compound  space group  case  method  remark  result
single In atom adsorbed on clean GaN(10-10)  -  -  rev-vdW-DF2  the same calculation in r2SCAN+rVV10 missed its lab check on metal adatoms  adsorption energy from the free atom (negative if bound) -2.147 eV
wurtzite ZnO  P63mc  Ir substitutional on Zn, charge +1, spin 1, about Cs symmetry, nucleus: O with 3 Zn at 1.96 to 1.99 Å and 1 Ir at 2.14 Å, 2.14 Å from the atom with the most spin  DFT-HSE06  -  isotropic ¹⁷O hyperfine coupling a -50.9 MHz; axial ¹⁷O hyperfine coupling b (A∥ = a + 2b) -9.03 MHz; quadrupole coupling eQVzz/h of ¹⁷O 2.19 MHz; field-gradient asymmetry η 0.78; net spin on the atom (in its Voronoi cell) 0.195 electrons; net s spin on the atom (in its PAW sphere) 0.012 electrons
oxygen vacancy with incorporated sulfur near the interface between amorphous Al2O3 and the amorphous SiO2 beneath it  -  0.6 Å into the amorphous Al2O3 from interface 1  DFT-HSE06  one site in one model; its depth differs with its charge; this method missed its lab check  isotropic S-33 hyperfine coupling of the atom with the most spin (charge state +3) 17.8 MHz
In-Ga-O in the amorphous phase (In:Ga at. ratio 3:1)  -  O atom (neighbours Ga at 1.93 Å (which has 4 O), In at 2.11 Å (5 O), In at 2.21 Å (6 O), In at 2.24 Å (6 O)), defect-free, quenched sample 5  DFT-r2SCAN  not checked against measurements; a learned potential made the glass  initial-state O 1s binding-energy shift (relative to its element's mean in the defect-free film) 0.73 eV
In-Ga-O in the amorphous phase (In:Ga at. ratio 1:1)  -  O atom (bonded to 1 In and 2 Ga at 1.85 to 2.16 Å), defect-free, quenched sample 8  DFT-r2SCAN  such values missed their lab check; a learned potential made the glass; the sign means little, as η is near 1  quadrupole coupling C_Q of ¹⁷O 4.60 MHz; field-gradient asymmetry η 1
H2 adsorbate on Al-terminated Al3Ta(110) bearing 10.0 C atoms nm⁻²  -  1.4 nm² cell  rev-vdW-DF2  the surface itself rearranges; the layer rearranges into a lower form than its reference; may include a further rebuilding of the surface  work function change on adsorption -0.02 eV; highest harmonic wavenumber of the adsorbate 4271 cm-1
W2N  I41/amd  free-standing (001) nanofilm (thickness 0.39 nm), 6 atomic layers, both faces W-terminated and cut 0.14 Å above the next N layer, 300 K, current along the more conductive in-plane <100> axis  RPBE on rescaled r2SCAN geometries  not checked against measurements  ballistic conductance per width (Fermi level shifted by -0.2 eV) 3.32 G₀/nm; ballistic conductance per width (Fermi level shifted by -0.1 eV) 3.40 G₀/nm; ballistic conductance per width (Fermi level shifted by +0.1 eV) 5.55 G₀/nm; ballistic conductance per width (Fermi level shifted by +0.2 eV) 5.87 G₀/nm
α-Al2O3  -  Ga substitutional on Al neighboring a Ge substitutional on Al, charge -1  DFT-r2SCAN  -  Bader charge of O (mean over 3 atoms 1.6 Å from the defect's centre) -1.54 e; Bader charge of O (mean over 6 atoms 2.9 Å from the defect's centre) -1.60 e; Bader charge of Al (mean over 2 atoms 2.9 Å from the defect's centre) 2.52 e; Bader charge of Al (mean over 3 atoms 3.0 Å from the defect's centre) 2.52 e; Bader charge of O (mean over 2 atoms 4.6 Å from the defect's centre) -1.68 e
gaseous SbHMe  -  name: hydrido(methyl)antimony  binary-encounter-Bethe (BEB) theory on G0W0 levels//ωB97X-D3(BJ)  not checked against measurements  electron energy at the peak of the ionization cross section 56 eV
GeSe2 glass  -  reaction Ge-Se + HF → Ge-F + H-Se of one molecule with one Ge-Se bond, at one 2.4 Å bond picked for a low product, with the attacked Ge bonded to 4 Se, and the leaving Se to 2 Ge at an angle of 79° to the bond, in the product  r2SCAN+rVV10  a learned potential made the glass  distance from the attacked Ge to the leaving Se 3.95 Å; distance from the attacked Ge to the molecule's F 1.77 Å; distance from the molecule's F to the transferred H 4.31 Å; distance from the leaving Se to the transferred H 1.48 Å
monoclinic (P21/c) ZrO2 with Y on 6.25% of the cation sites and Nb on 6.25% of the cation sites  -  clamped to the polar phase's (001) plane at +2% biaxial strain, in its own lowest orientation, one quasi-random Zr28Y2Nb2O64 cell  DFT (LDA)  not checked against measurements  energy relative to the polar Pca21 film -64.4 meV per formula unit
W(110) slab with a p(2×1) array of O adatoms in threefold-coordinated hollows (½ monolayer)  -  surface W atom (bonded to O and 10 W, and to C of the adsorbate; 1.1 Å below the adsorbate-free surface's top heavy atom) beside the adsorbed product of the step ZnEt2 → ZnEt* + Et*, coverage 0.88 per nm²  RPBE ΔSCF on r2SCAN+rVV10 geometries  its lab check passed, but had no case like this; the product may have lower forms  core-level W 4f7/2 binding energy (from the Fermi level, calibrated to one measured line) 31.56 eV; core-level W 4f7/2 binding-energy shift (relative to the substrate's own line) 0.17 eV
SrF2  Fm-3m  fluorite-type structure, in shear on (001) along [110], other stresses relaxed  HSE06 on r2SCAN geometries  the same calculation in r2SCAN missed its lab check; in r2SCAN an instability sets in before the peak  ideal shear strength (estimated at r2SCAN's peak strain) 5.87 GPa
the reaction NH3* + F* → NH2* + HF* on Si-terminated Mo5Si3(110)  -  -  RPBE//rev-vdW-DF2  not checked against measurements  reaction energy (each species adsorbed separately) 0.56 eV
otherwise clean germanium(001)-2×1, strained by −1.5% in-plane  -  reaction BH2* → BH* + H* (decomposition of an adsorbed fragment; the group's H moves to a surface Ge atom that is three or more bonds from its site, and its B atom bonds to a surface Ge atom that is two bonds from its site) at the two atoms of one dimer (Ge-BH2 and Ge-H), 2.48 nm² cell  r2SCAN+rVV10  not checked against measurements; a state with two lone dangling bonds may have a lower, spin-polarized form; the surface rearranged as it relaxed  reaction energy 0.37 eV
HfZrO4  Pc  W substitutional on Hf neighboring H in an interstitial position, polar orthorhombic phase, Hf and Zr in alternate (001) planes, charge 0, C1 symmetry, local vibrational mode: the highest of 3, mainly a stretch of W-H  RPBE at r2SCAN's lattice  -  harmonic wavenumber 2011 cm-1
cubic Y2O3  Ia-3  Y monovacancy neighboring H in an interstitial position, charge -1, spin 1/2, on the Y site with 6 O at a mean 2.28 Å, about C1 symmetry, nucleus: Y with 6 O at 2.19 to 2.31 Å, 2.29 Å from the atom with the most spin  DFT-HSE06  this charge is never the stable one  net spin on the atom (in its Voronoi cell) -0.010 electrons; net s spin on the atom (in its PAW sphere) -0.002 electrons; net p spin on the atom (in its PAW sphere) -0.007 electrons; net d spin on the atom (in its PAW sphere) -0.012 electrons
fcc Ir Σ9 (114)[1-10] symmetrical tilt grain boundary containing Ti  -  substituting for Ir, 0.8 solute atoms per nm²  LAK + Landauer transport  the same calculation in r2SCAN missed its lab check on pure metals' clean boundaries; a lower structure may exist; may not be converged  specific resistance added to the clean boundary's 0.034 fΩ m²; specific resistance 0.604 fΩ m²; mean electron reflection probability 54.9 %; Landauer conductance per area 0.9083 ×10¹⁵ S/m²
a free-standing (100) film of 6 cation layers cut from cubic (Fm-3m) HfO2  -  with 2 H2O taken up on each face per 25 Å² cell  r2SCAN on r2SCAN+rVV10 geometries  not checked against measurements  energy of the crystal that it was cut from relative to the bulk monoclinic (P21/c) phase 233.2 meV per cation
SnSSe (S-Sn-Se from the bottom) on SnS2 bilayer midway between AbC AcB and AbC BaC stacking  -  sites lettered from the bottom, anions in capitals, strained to a common lattice  rev-vdW-DF2  not checked against measurements; sensitive to the choice of valence shells  energy relative to AbC AcB stacking 18.40 meV per unit cell; interlayer spacing between the facing atomic planes 3.052 Å
gaseous HfC8H24N4, the monomer of Hf2(NMe2)8  -  from the crystal with space group C2/c, 2 formula units per primitive cell  rev-vdW-DF2  -  lowest harmonic wavenumber 9 cm-1
wurtzite BeO  P63mc  P substitutional on Be, charge +1, no free-carrier scattering, 1e20 defects/cm³  r2SCAN + T-matrix and Boltzmann transport  this method missed its lab check on dopants that give free carriers; the defect's scattering is probably a little low  lattice thermal conductivity at 300 K (perpendicular to c) 112 W/(m K); lattice thermal conductivity at 300 K (along c) 118 W/(m K)
protonolysis reaction AlH(CH3)(OH)(g) + H2O(g) → AlH(OH)2(g) + CH4(g)  -  -  transition-state theory with Eckart tunneling on PW6B95-D3(BJ)//ωB97X-D3(BJ)  the same calculation in ωB97M-V missed its lab check on rates; overstated, as the saddle lies below the reactants  log10 of the rate constant in cm³ molecule⁻¹ s⁻¹ (100 °C, high-pressure limit) -13.1; log10 of the rate constant in cm³ molecule⁻¹ s⁻¹ (200 °C, high-pressure limit) -13.1; log10 of the rate constant in cm³ molecule⁻¹ s⁻¹ (300 °C, high-pressure limit) -13.1; log10 of the rate constant in cm³ molecule⁻¹ s⁻¹ (400 °C, high-pressure limit) -13.0
cubic Sc2O3  Ia-3  F on O's site, net spin 1 μB at charge 0 and 0 μB at charge -1  DD-r2SCAN  -  mass-weighted displacement ΔQ between the charge states (0/-1) 1.85 amu^½ Å; largest displacement of an atom between the charge states (0/-1) 0.13 Å
single Mo atom on freestanding 1T-SnS2 monolayer with one S vacancy in the top S layer  -  -  HSE06+rVV10 on r2SCAN+rVV10 geometries  not checked against measurements  barrier to pass through the sheet from its deepest site 1.89 eV
reaction CH3CH2CH2CH2* → CH3CH2CH2CH* + H* on Si-terminated ZrSi2(021) (axes c < a < b)  -  -  RPBE//rev-vdW-DF2  -  activation barrier from the adsorbed reactant 1.06 eV
c-BN  -  Al in an interstitial position, charge +1, no free-carrier scattering, 1e20 defects/cm³  PBEsol (partly with r2SCAN force constants) + T-matrix and Boltzmann transport  the same calculation in r2SCAN missed its lab check on dopants that give free carriers; the defect's scattering is probably a little low; from a small supercell, whose images affect the defect strongly  lattice thermal conductivity at 300 K (with only the defect's force-constant change, as if it had no mass) 241 W/(m K)
wurtzite AlN  -  vanadium substitutional on Al, in its lowest form at each charge  DFT-r2SCAN  not checked against measurements  relaxation volume (charge +1, Fermi level at the valence band top) 1.7 Å³; relaxation volume (charge +1, Fermi level at the conduction band bottom) 8.5 Å³; slope of the formation energy with tensile biaxial strain in the (001) plane (charge +1, Fermi level at the valence band top) 39 meV/%; slope of the formation energy with tensile strain under uniaxial stress along [100] (charge +1, Fermi level at the valence band top) 14 meV/%
Ni in place of one Si atom 4.6 Å below the Si/Ti-terminated C54-TiSi2(131) surface  -  axes a < b < c  r2SCAN+rVV10 on rescaled rev-vdW-DF2 geometries  the same calculation in rev-vdW-DF2 missed its lab check on pure metals  substitution energy (Ni taken from ferromagnetic solid Ni, Si returned to solid Si) 1.25 eV
clean cation-polar (A) GaAs(111)-2×2 surface  -  reaction Ga(CH3)3(g) → Ga(CH3)2* + CH3* (dissociative adsorption; Ga(CH3)2 goes to the As atom and CH3 to the Ga atom) at two bonded surface atoms (bare Ga and bare As), 1.66 nm² cell  transition-state theory on RPBE//r2SCAN+rVV10  r2SCAN+rVV10 missed its lab check on barriers  log10 of the rate of crossing the barrier in s⁻¹ (from the gas at 1 Torr, per free site, 400 °C) -6.1; log10 of the rate of crossing the barrier in s⁻¹ (from the gas at 1 Torr, per free site, 550 °C) -5.2; log10 of the rate of crossing the barrier in s⁻¹ (from the gas at 1 Torr, per free site, 700 °C) -4.5
gaseous CHF3  -  name: trifluoromethane  binary-encounter-Bethe (BEB) theory on G0W0 levels//ωB97X-D3(BJ)  not checked against measurements  electron-impact ionization rate coefficient (Maxwellian electrons, kT = 2 eV) 8.8e-18 m³/s; electron-impact ionization rate coefficient (Maxwellian electrons, kT = 3 eV) 1.7e-16 m³/s; electron-impact ionization rate coefficient (Maxwellian electrons, kT = 5 eV) 2.2e-15 m³/s; electron-impact ionization rate coefficient (Maxwellian electrons, kT = 10 eV) 2e-14 m³/s
one Ru atom filling a single Ta vacancy 1.2 Å beneath the Si-terminated (10-12) facet of TaSi2  -  -  rev-vdW-DF2  -  distance from Ru to the nearest Ta 3.01 Å